First-principles data

crystal	symmetry	case	method	remark	result
FeCo3	I4/mmm	-	DFT-HSE06	doubtful: it includes the strain energy of another functional's geometry	E_form -0.09 eV per atom
(010)-oriented monoclinic CuIrO5Sr surface	C2/c	thickness t = 9.4 Å	DFT-r2SCAN	-	surface energy per unit area 1.15 J/m2
monoclinic As3BiS6	P2_1/m	antimony dopant on a sulfur site (site 1 of 6), 1-in-24 replacement	r²SCAN+D3(BJ)	-	unit-cell edge length a 11.26 Å; lattice constant b 3.709 Å; c lattice constant 11.62 Å; average distance from the dopant site to its 3 nearest neighbors 2.740 Å; atomic volume change ΔΩ/Ω_0 1.917 %
rhombohedral MoSSe	R3m	nanosheet, 2 ML	optB88-vdW	doubtful	VBM depth below vacuum 4.80 eV
trigonal Cd3Se2Te	P31m	-	r²SCAN0	-	computed largest E_g near the Fermi energy 2.308 eV; computed ε(lowest unoccupied) − ε(highest occupied) 2.308 eV
CoPdNi4	Cmmm	-	DFT-PBEsol	-	longitudinal acoustic velocity (polycrystalline average) 6.060 km/s; transverse sound velocity v_t of the polycrystalline aggregate 3.251 km/s; Debye temperature from elastic constants 483.5 K
LaScPt2Ge2	P-3m1	-	WC	doubtful: it includes the strain energy of another functional's geometry	E_form -1.12 eV per atom
(11-20)-oriented rhombohedral AuPd2Pt surface	R-3m	thickness t = 11.1 Å	DFT-HSE06	-	density of states N(E) averaged over approximately E_F ± 0.2 eV 0.650 states/eV per atom
Ta2Fe3Ga	P63/mmc	(10-10) surface, 8.3 Å film	DFT-HSE06	-	work function φ 4.23 eV
hexagonal Al6Ba5	P-6m2	neutral aluminum-on-barium antisite (14-fold site), 33-atom supercell	r²SCAN+D4	-	density of states N(E) averaged over approximately E_F ± 0.4 eV 0.649 states/eV per atom
LiCu2SbSe4	I-42m	Mg substituting for Sb, 1 in 4	BLYP	doubtful: it includes the strain energy of another functional's geometry	substitution energy -1.39 eV
W5Ag	Cmmm	(100) surface, 9.1 Å film	r²SCAN+SOC	-	work function φ 4.94 eV